clean Si(001)-2×1, strained by −1.5% in its plane, reaction S (adatom) + Si (top layer) → S (top layer) + Si (adatom) (incorporation of an adatom), 2.29 nm² cell
functional: rev-vdW-DF2//r2SCAN+rVV10
remark: not checked against measurements
energy change on incorporation (negative if favorable): 0.41 eV

clean GaN (11-20) facet, reaction Sc (adatom) + Ga (top layer) → Sc (top layer) + Ga (adatom) (incorporation of an adatom), 1.14 nm² supercell
functional: RPBE//r2SCAN+rVV10
remark: not checked against measurements; includes a rearrangement of the surface
energy change on incorporation (negative if favorable): -2.08 eV